formula  symmetry  case  functional  V/N [Å^3/atom]
Al3As2Sb  I-4m2  +1.5% uniaxial strain along [001]  r2SCAN  25.1